{"compound": "intermetallic NiCuAl2", "space_group": "#44", "system": "(001)-plane biaxial strain: +3%, cell clamped out of plane", "method": "DFT-r2SCAN", "D(E) averaged from about 0.2 eV below to about 0.2 eV above EF [states/eV per atom]": 0.390, "Fermi velocity averaged over the Fermi surface [10⁵ m/s]": 6.658, "elastic strain energy [meV per atom]": 22.88, "average in-plane stress (tensile positive) [GPa]": 9.083}
{"compound": "intermetallic Y4HfPt5", "space_group": "#123", "method": "DFT-PBEsol", "D(E) averaged from about 0.2 eV below to about 0.2 eV above EF [states/eV per atom]": 0.643}
{"compound": "ReTiSe4", "space_group": "Cmmm", "method": "DFT-r2SCAN", "D(E) averaged from about 0.2 eV below to about 0.2 eV above EF [states/eV per atom]": 0.793}
{"compound": "Y4SeO2", "space_group": "#166", "method": "DFT-HSE06", "D(E) averaged from about 0.2 eV below to about 0.2 eV above EF [states/eV per atom]": 0.316}
{"compound": "iridium rhodium silicide IrRhSi2", "space_group": "#11", "system": "(010) in-plane biaxial strain of +0.5%", "method": "DFT-PBEsol", "remark": "doubtful: the average over energy may be far from the value at the Fermi level itself, and can even change the other way", "D(E) averaged from about 0.2 eV below to about 0.2 eV above EF [states/eV per atom]": 0.325}
{"compound": "barium tantalum sulfide Ba3TaS6", "space_group": "#12", "method": "DFT-PBEsol", "D(E) averaged from about 0.2 eV below to about 0.2 eV above EF [states/eV per atom]": 0.853}
{"compound": "ordered NiSi0.25Ge0.75", "space_group": "#6", "system": "(010) in-plane biaxial strain of -1.5%", "method": "DFT-PBEsol", "D(E) averaged from about 0.2 eV below to about 0.2 eV above EF [states/eV per atom]": 0.264, "average in-plane stress (tensile positive) [GPa]": -2.338}
{"compound": "ordered Mg0.25Zn0.75Co", "space_group": "#123", "method": "DFT-HSE06", "D(E) averaged from about 0.2 eV below to about 0.2 eV above EF [states/eV per atom]": 0.246, "spin polarisation of the electronic states near the Fermi level [%]": 18.48, "largest local spin magnetic moment μ_spin [μ_B]": 1.930}